r2SCAN meta-GGA run on monoclinic BaLu₂Si₃O₁₀ in P2₁/m, #11 finished: E_form = -3.4 eV per atom
r2SCAN meta-GGA run on tetragonal Sr₈PdRh₃O₁₆ in I4̄, #82 finished: E_form = -2.2 eV per atom
r2SCAN meta-GGA run on tetragonal ordered BaMg₀.₅Zn₁.₅Pt₂ in P4̄m2, #115 finished: E_form = -0.7 eV per atom
r2SCAN meta-GGA run on rhombohedral PaTi₄S₈ in R3̄m, #166 finished: E_form = -1.7 eV per atom